DFT results

compound, space group, system, method, result
aluminium trifluoride (AlF3), -, "primary knock-on aluminum atom, α-AlF3, 6 F neighbours, 176-atom supercell at 0 K, PKA direction [0.3 0.7 -1 0.59], 9° from the closest bond direction, impact parameter 0.3 Å with the F atom 1.8 Å ahead", r2SCAN molecular dynamics, greatest distance of the primary recoil atom from its original site for an initial kinetic energy of 11.9 eV 0.75 Å; greatest distance of the primary recoil atom from its original site for an initial kinetic energy of 17.2 eV 0.87 Å; greatest distance of the primary recoil atom from its original site for an initial kinetic energy of 20.6 eV 0.95 Å; greatest distance of the primary recoil atom from its original site for an initial kinetic energy of 24.8 eV 1.06 Å; greatest distance of the primary recoil atom from its original site for an initial kinetic energy of 29.7 eV 1.21 Å; greatest distance of the primary recoil atom from its original site for an initial kinetic energy of 35.7 eV 1.50 Å
MoS2, -, "recoiling S atom, 2H polytype, bonded to 3 Mo, 150-atom cell at 0 K, at r2SCAN+rVV10's lattice, kicked about 3° off [0001], 47° from pointing at a bonded neighbour, on a line that passes 0.2 Å from the S atom 3.1 Å ahead", r2SCAN molecular dynamics, greatest distance of the primary recoil atom from its original site for an initial kinetic energy of 6.91 eV 0.85 Å; greatest distance of the primary recoil atom from its original site for an initial kinetic energy of 11.9 eV 1.17 Å; greatest distance of the primary recoil atom from its original site for an initial kinetic energy of 17.2 eV 1.87 Å; greatest distance of the primary recoil atom from its original site for an initial kinetic energy of 20.6 eV 2.04 Å; greatest distance of the primary recoil atom from its original site for an initial kinetic energy of 24.8 eV 2.59 Å; greatest distance of the primary recoil atom from its original site for an initial kinetic energy of 29.7 eV 2.99 Å
disilicon dinitride oxide (Si2N2O), -, "primary knock-on nitrogen atom, sinoite structure, axes c < b < a, PKA bonded to 3 Si, 200-atom supercell, 0 K, recoil about 3° off [001] and 63° from the nearest bond direction, impact parameter 0.2 Å to the N atom 4.8 Å ahead", r2SCAN molecular dynamics, greatest distance of the primary recoil atom from its original site for an initial kinetic energy of 35.7 eV 2.16 Å; greatest distance of the primary recoil atom from its original site for an initial kinetic energy of 42.8 eV 2.23 Å; greatest distance of the primary recoil atom from its original site for an initial kinetic energy of 51.4 eV 2.40 Å; greatest distance of the primary recoil atom from its original site for an initial kinetic energy of 56.3 eV 3.02 Å; greatest distance of the primary recoil atom from its original site for an initial kinetic energy of 61.6 eV 3.80 Å
hexagonal carborundum (SiC), P6_3mc, "primary knock-on silicon atom, 4H, [1 -0.61 -0.39 0.7] PKA from one of the symmetry-inequivalent sites, CN = 4 (C), 192-atom box, 0 K, 33° off a NN direction, impact parameter b = 0.7 Å for Si at 3.0 Å downrange", r2SCAN molecular dynamics, greatest distance of the primary recoil atom from its original site for an initial kinetic energy of 11.9 eV 1.23 Å; greatest distance of the primary recoil atom from its original site for an initial kinetic energy of 14.3 eV 1.40 Å; greatest distance of the primary recoil atom from its original site for an initial kinetic energy of 17.2 eV 1.59 Å; greatest distance of the primary recoil atom from its original site for an initial kinetic energy of 20.6 eV 1.78 Å; greatest distance of the primary recoil atom from its original site for an initial kinetic energy of 24.8 eV 1.94 Å; greatest distance of the primary recoil atom from its original site for an initial kinetic energy of 29.7 eV 2.09 Å
hexagonal gallium mononitride (GaN), P6_3mc, "primary knock-on gallium atom, wurtzite, PKA bonded to 4 N, 192-atom supercell at 0 K, recoil along [0.78 0.11 -0.89 -1], 52° from the nearest bond direction, impact parameter 1.1 Å to the Ga atom 4.4 Å ahead", r2SCAN molecular dynamics, greatest distance of the primary recoil atom from its original site for an initial kinetic energy of 11.9 eV 2.03 Å; greatest distance of the primary recoil atom from its original site for an initial kinetic energy of 14.3 eV 2.39 Å; greatest distance of the primary recoil atom from its original site for an initial kinetic energy of 17.2 eV 2.71 Å; greatest distance of the primary recoil atom from its original site for an initial kinetic energy of 20.6 eV 2.98 Å; greatest distance of the primary recoil atom from its original site for an initial kinetic energy of 24.8 eV 3.21 Å; greatest distance of the primary recoil atom from its original site for an initial kinetic energy of 27.1 eV 3.33 Å
tungsten(IV) sulfide (WS2), -, "primary knock-on sulfur atom, 2H stacking, PKA with 3 bonded W, 150-atom cell, 0 K, lattice from r2SCAN+rVV10, launched along [-1 0.24 0.76 0.03] (38° from a bonded neighbour), path 0.9 Å from the S atom 3.0 Å in front", r2SCAN molecular dynamics, greatest distance of the primary recoil atom from its original site for an initial kinetic energy of 20.6 eV 4.82 Å
cubic aluminium arsenide (AlAs), F-43m, "primary knock-on arsenic atom, primary knock-on atom with 4 bonds to Al, initial velocity along [0.75 0.4 1], 54° from head-on with a bonded neighbor, aimed 1.4 Å wide of the As atom 3.8 Å ahead, 144-atom system at 0 K", r2SCAN molecular dynamics, greatest distance of the primary recoil atom from its original site for an initial kinetic energy of 6.91 eV 1.98 Å; greatest distance of the primary recoil atom from its original site for an initial kinetic energy of 8.29 eV 2.24 Å; greatest distance of the primary recoil atom from its original site for an initial kinetic energy of 9.95 eV 2.60 Å; greatest distance of the primary recoil atom from its original site for an initial kinetic energy of 11.9 eV 3.45 Å; greatest distance of the primary recoil atom from its original site for an initial kinetic energy of 14.3 eV 4.28 Å; greatest distance of the primary recoil atom from its original site for an initial kinetic energy of 15.7 eV 5.49 Å